First-principles data

LDA gives wurtzite-structure GaN with 16.7% of its cation sites occupied by Sc ((0001) film at +2% biaxial strain, one quasi-random Ga40Sc8N48 cell, uniform polarization reversal through the layered hexagonal structure) (remark: not checked against measurements) a switching barrier Eb of 337.2 meV per formula unit and an energy offset of the reversed-polarization state from the starting state, without dopant migration of 0.1 meV per formula unit.